formula, case, method, remark, "Arrhenius desorption energy E_des of the gaseous product, T = 250 °C [eV]", log10 k_des (k_des in s⁻¹) for the gaseous product at 250 °C
amorphous SiO2 surface bearing 4.1 OH groups per nm², "reaction O-H* + Hf(NMe2)4 → O-Hf(NMe2)3* + HNMe2 (Hf(NMe2)4 = tetrakis(dimethylamido)hafnium) at a full inhibitor layer of bis(dimethylamino)dimethylsilane (bound by SiMe2(NMe2)2 + H* → SiC4H12N* + C2H7N; 2.1 per nm²), less one molecule per cell,, 1.45 nm² supercell, gas pressure 10 Pa", transition-state theory on ωB97M-V//r2SCAN+rVV10, not checked against measurements; one patch of a glass that a learned potential made; the reference layer relaxed to a lower form; the slab has a lower form; with estimated vibrations, 0.62, 10.8